Calculations on Co3Cr in I4/mmm (-0.5% biaxial strain in the (001) plane) with MEAM (force field) yield a mean atomic volume of 11.1 Å³ per atom.